[GGA-PBEsol] TaO2 (I41/amd): density of electronic states g(E) within roughly 0.2 eV on either side of the Fermi level = 0.224 states/eV per atom
[r²SCAN] InLi2 (#63): density of electronic states g(E) within roughly 0.2 eV on either side of the Fermi level = 0.255 states/eV per atom, Hill shear modulus = 21.35 GPa, E_Hill = 51.93 GPa, ν_VRH = 0.216, longitudinal sound velocity vl (polycrystalline) = 3.922 km s⁻¹, S-wave velocity of the polycrystalline material = 2.360 km s⁻¹
[RPBE] Ni2FeMn (#47), -2% biaxial strain parallel to (100): density of electronic states g(E) within roughly 0.2 eV on either side of the Fermi level = 0.903 states/eV per atom, spin polarization near the Fermi level = -43.11 %, maximum site-projected spin moment = 3.179 μB
[revPBE] Rh3NdC (#221), +0.75% biaxial strain parallel to (001) (remark: doubtful): density of electronic states g(E) within roughly 0.2 eV on either side of the Fermi level = 0.179 states/eV per atom